Calculated properties

## aqueous In(OH)₂(H₂O)-AsH₂ + HF reaction (In–As cleavage, InAs cluster model), 4 additional explicit water molecules, 1 M etchant, pathway in which the metal first binds the incoming group
ωB97M-V/SMD//B3LYP-D4 results
remark: this method missed its lab check; the metal has fewer neighbors than in many solids, so may react far more easily than its film; the metal may hold too few waters; ωB97M-V's barriers on metals are below measured ones
Gibbs energy barrier at 25 °C (largest rise from the reactants or any minimum reached first, even off the path): 100.5 kJ/mol
log10 of the Eyring rate per bond in s⁻¹ (25 °C, 1 mol/L of etchant): -4.8

## argutite (GeO₂), osmium incorporated on the germanium sublattice (Os_Ge), charge +1, spin 3/2, about D2h symmetry, nucleus: Os with 6 O at 1.93 to 1.94 Å, part of the defect and with the most spin
hybrid DFT (HSE06) results
remark: transition-metal guests' couplings missed their lab check; the ground state is unsure; much of the isotropic part may be the PAW potential's error; the PAW potential made test molecules' isotropic parts too large; the orbital term is left out, and may be large; the isotropic part lacks core polarization; in a test radical the isotropic part was over 25% off the all-electron value
principal ¹⁸⁹Os hyperfine value (smallest in size): -285 MHz
principal ¹⁸⁹Os hyperfine value (middle in size): -294 MHz
principal ¹⁸⁹Os hyperfine value (largest in size): -295 MHz

## metal-ferroelectric-metal stack of (111)-oriented Pca2_1 Hf₀.₅Zr₀.₅O₂ and Pt(111) electrodes at zero bias, 6 cation planes thick, ordered alloy, fcc Pt strained to fit the film, abrupt single-domain model, polarization counted from cubic fluorite, with 1/2 H added for each outermost cation at its top interface, polarized away from the top interface, at the interface that the polarization points away from
r²SCAN+rVV10 results
remark: not checked against measurements
distance from the film's outermost cations to the electrode's first plane: 3.23 Å
buckling of the electrode's first plane: 0.17 Å
Bader charge of the nearer half of the electrode: -0.26 e/nm²
mean Bader charge of the film's outermost H: 0.24 e
mean Bader charge of the film's outermost O: -1.25 e
greatest height of the film's H beyond its outermost cations: 1.73 Å

## gaseous In(NH2)2, name: diamidoindium
G0W0@ωB97X-D3(BJ)//ωB97X-D3(BJ) results
remark: not checked against measurements
binding energy of occupied level 7 (counted from the highest, with levels of like energy grouped): 14.2 eV
binding energy of occupied level 8 (counted from the highest, with levels of like energy grouped): 15.7 eV
binding energy of occupied level 9 (counted from the highest, with levels of like energy grouped): 23.7 eV
binding energy of occupied level 10 (counted from the highest, with levels of like energy grouped): 24.2 eV
binding energy of occupied level 11 (counted from the highest, with levels of like energy grouped): 25.9 eV